compound  system  functional  remark  net Bader charge on the adsorbate [e]  vacuum level shift on adsorption [eV]
RuCp2 adsorbed on fluorinated α-Al2O3(0001), with 5.1 terminal F and 5.1 bridging F per nm²  0.73 intact molecules per nm²  r2SCAN+rVV10  a bond of the surface opens  0.24  -2.67